compound, space group, case, functional, remark, result
"hydroxylated wurtzite ZnO(0001), with 5.6 bridging OH per nm²", -, "reaction O-SnCl3* + H2O → O-SnCl2(OH)* + HCl (co-reactant's ligand exchange; following O-H* + SnCl4 → O-SnCl3* + HCl; the grafted Sn is bonded to one O and one OH of the surface), 1.08 nm² cell", ωB97M-V//r2SCAN+rVV10, not checked against measurements; the polar slab has an unscreened field, "E_ads of the unreacted molecule (negative = bound) -1.29 eV; E(separated products) − E(separated reactants) 0.64 eV; energy of the separated products relative to the separated reactants, at the best site found 0.28 eV; reaction energy ΔE, separated reactants → adsorbed products (before desorption) 0.25 eV; E_des of the gaseous product 0.39 eV"
amorphous In-Ga-Zn-O (In:Ga:Zn = 4:1:1), -, "In atom (bonded to 6 O at 2.13 to 2.35 Å) (the higher in coupling of 2 such), quenched, defect-free, sample ID 5", LAK on r2SCAN geometries, "such values missed their lab check, which had only other elements; a learned potential made the glass", ¹¹⁵In quadrupolar coupling constant C_Q 241 MHz
carbon, #227, "Al–Mg defect pair (Al(C)–Mg(C)), charge +1, spin 1, about C3v symmetry, nucleus: C with 4 C at 1.53 to 1.55 Å, 2.38 Å from the atom with the most spin, mean of 3 alike", hybrid DFT (HSE06), -, ¹³C hyperfine A-tensor eigenvalue closest to zero 8.97 MHz; intermediate-magnitude principal value of the ¹³C hyperfine tensor 9.11 MHz; ¹³C hyperfine tensor eigenvalue with the largest absolute value 15.6 MHz; core-polarization correction to the ¹³C Fermi-contact hyperfine coupling -2.11 MHz
hafnium silicate, #141, Ni substituting for Si, hybrid DFT (HSE06), a lower state may be missing; this method missed its lab check, lowest value of q among the stable charge states -3 e
amorphous InGaZnO4, -, "O atom (bonded to 2 In and 1 Ga; 2.96 Å from the defect) at an O vacancy with one H 4.2 Å away (charge -1; as H on metal; the missing O was bonded to 2 In, 1 Ga and 1 Zn; the metals nearest to the vacant site are In at 1.6 Å, In at 2.0 Å, Zn at 2.2 Å, Ga at 3.3 Å and Ga at 3.4 Å)", DFT (r2SCAN), "not checked against measurements; a learned potential made the glass; metals trap two of the electrons, and in HSE06 such forms are almost never as stable as charge +1; without the cell's charged background, about 0.2 eV higher per unit of positive charge; with the core hole its sign may differ", "O 1s binding energy shift in the initial-state approximation, relative to the O mean in the pristine film -0.05 eV; O 1s binding energy shift in the initial-state approximation, relative to the same atom without the defect 0.05 eV"
transition state of the gas-phase protolysis TaH2Cp2F + HF → TaHCp2F2 + H2, -, along the singlet reaction coordinate, ωB97X-D3(BJ), -, Ta-H distance (breaking bond) 2.01 Å; Ta-H Mayer bond order (breaking bond) 0.41; H-F distance (breaking bond) 1.25 Å; H-F Mayer bond order (breaking bond) 0.32; length of the developing tantalum–fluorine bond 2.36 Å; Mayer bond order between the bond-forming Ta and F atoms 0.37
a free-standing (-111) film of 6 cation layers cut from monoclinic (P21/c) ZrO2, -, "bare, doped with 1 La for Zr and 1 F for O per 44 Å² cell, dopants in the middle layers", one-shot HSE06 on r2SCAN+rVV10 orbitals and geometries, not checked against measurements, La dopant solution energy vs. hexagonal La2O3 and HF taken in and monoclinic ZrO2 and H2O expelled 0.136 eV per La
amorphous In-Zn oxide (In:Zn = 1:2), -, "O atom (bonded to 4 Zn at 1.97 to 1.98 Å), defect-free, quenched sample 5", r2SCAN with semicore states, such values missed their lab check; a learned potential made the glass, C_Q (e²qQ/h) of ¹⁷O 1.51 MHz